First-principles data

| compound | observed | method | remark | result |
|---|---|---|---|---|
| cubic ScPd$_{3}$ (100) on an orthorhombic CaZrO$_{3}$ (010) substrate | - | r2SCAN+rVV10 with HSE06 band edges | this method failed a lab check: a barrier's change between two metals on one substrate | E$_{c}$ − E$_{F}$ at the interface 1.73 eV; E$_{F}$ − E$_{v}$ at the interface 3.90 eV |
| fcc Pb (110) on a rhombohedral GeTe (11$\bar{2}$0) substrate | - | r2SCAN+rVV10 with HSE06 band edges | this method failed a lab check: a barrier's change between two metals on one substrate | E$_{c}$ − E$_{F}$ at the interface 0.471 eV |
| orthorhombic Co$_{2}$Si (101) on a tetragonal SnO$_{2}$ (110) substrate | - | r2SCAN+rVV10 with HSE06 band edges | this method failed a lab check: a barrier's change between two metals on one substrate | E$_{c}$ − E$_{F}$ at the interface -0.127 eV; E$_{F}$ − E$_{v}$ at the interface 2.98 eV |
| Zn on Si(001) | Zn on Si: Schottky barrier for electrons = 0.75 eV (300 K, n-type), Schottky barrier for holes = 0.5 eV (p-type) | r2SCAN with HSE06 band edges | - | E$_{c}$ − E$_{F}$ at the interface 0.554 eV; E$_{F}$ − E$_{v}$ at the interface 0.565 eV |
| L21 Co$_{2}$FeAl (110) on a cubic NaCl (100) substrate, coincidence cell 3 | - | r2SCAN+rVV10 with HSE06 band edges | this method failed a lab check: a barrier's change between two metals on one substrate | E$_{c}$ − E$_{F}$ at the interface 2.81 eV; E$_{F}$ − E$_{v}$ at the interface 3.87 eV |
| Ce (111) on top of YF$_{3}$ (111) | - | r2SCAN+rVV10 with HSE06 band edges | - | E$_{c}$ − E$_{F}$ at the interface 2.83 eV |
| Fm-3m TaN(100) on Fm-3m MgO(100), fit 2 | - | r2SCAN+rVV10 with HSE06 band edges | this method failed a lab check: a barrier's change between two metals on one substrate | E$_{c}$ − E$_{F}$ at the interface 1.36 eV; E$_{F}$ − E$_{v}$ at the interface 5.34 eV |
| hexagonal Ti (10$\bar{1}$0) on a SiC (110) (F$\bar{4}$3m) substrate | Ti on SiC (4H): Schottky barrier for electrons = 1.15 eV (film, (0001) face, n-type, as deposited, C-V), Schottky barrier for holes = 1.94 eV (1.2e+16 carriers per cm³, 300 K, p-type, I-V) | r2SCAN+rVV10 with HSE06 band edges | this method failed a lab check: a barrier's change between two metals on one substrate | E$_{c}$ − E$_{F}$ at the interface 0.404 eV; E$_{F}$ − E$_{v}$ at the interface 1.82 eV |
| Pm-3m LaPb3(111) on F-43m BAs(111)B | - | r2SCAN+rVV10 with HSE06 band edges | this method failed a lab check: a barrier's change between two metals on one substrate | E$_{c}$ − E$_{F}$ at the interface 1.53 eV; E$_{F}$ − E$_{v}$ at the interface 0.220 eV |
| cubic NiAl (110) on a tetragonal SnO$_{2}$ (110) substrate, coincidence cell 2 | - | r2SCAN+rVV10 with HSE06 band edges | this method failed a lab check: a barrier's change between two metals on one substrate | E$_{c}$ − E$_{F}$ at the interface -0.261 eV; E$_{F}$ − E$_{v}$ at the interface 3.11 eV |
| orthorhombic Cr$_{3}$C$_{2}$ (001) on a tetragonal GeO$_{2}$ (100) substrate, coincidence cell 3 | - | r2SCAN+rVV10 with HSE06 band edges | this method failed a lab check: a barrier's change between two metals on one substrate | E$_{c}$ − E$_{F}$ at the interface 0.0955 eV; E$_{F}$ − E$_{v}$ at the interface 3.65 eV |
| Cd (0001) on top of LaScO$_{3}$ (100) | - | r2SCAN+rVV10 with HSE06 band edges | - | E$_{c}$ − E$_{F}$ at the interface 2.25 eV |
| cubic ZrN (100) on a tetragonal MgF$_{2}$ (100) substrate | - | r2SCAN+rVV10 with HSE06 band edges | this method failed a lab check: a barrier's change between two metals on one substrate | E$_{c}$ − E$_{F}$ at the interface 1.49 eV; E$_{F}$ − E$_{v}$ at the interface 8.14 eV |
| L12 NbIr$_{3}$ (100) on a monoclinic B$_{4}$C (010) substrate | - | r2SCAN+rVV10 with HSE06 band edges | this method failed a lab check: a barrier's change between two metals on one substrate | E$_{c}$ − E$_{F}$ at the interface 2.19 eV; E$_{F}$ − E$_{v}$ at the interface 1.60 eV |
| Si (111)–W interface | W on Si: Schottky barrier for electrons = 0.65 eV (300 K, n-type, chemically prepared surface, capacitance-voltage), Schottky barrier for holes = 0.45 eV (p-type Si) | r2SCAN with HSE06 band edges | - | E$_{c}$ − E$_{F}$ at the interface 0.542 eV; E$_{F}$ − E$_{v}$ at the interface 0.577 eV |
| InAs (100)–Pb interface | - | r2SCAN with HSE06 band edges | this method failed a lab check: a barrier's change between two contacts on one III–V crystal; this method failed a lab check: a barrier's change between two nitrides or other such compounds on Si or Ge | E$_{c}$ − E$_{F}$ at the interface -0.166 eV; E$_{F}$ − E$_{v}$ at the interface 0.415 eV |